Simulation summary

- wurtzite GaN (P63mc), Si on N's site, charge -1, no free-carrier scattering, 1e20 defects/cm³, averaged over directions: r2SCAN + T-matrix and Boltzmann transport (remark: this method missed its lab check on dopants that give free carriers; the defect's scattering is probably a little low; the change in the bonds probably reaches beyond the atoms calculated) lattice thermal conductivity at 200 K 195 W/(m K), lattice thermal conductivity at 400 K 100 W/(m K), lattice thermal conductivity at 600 K 70.7 W/(m K)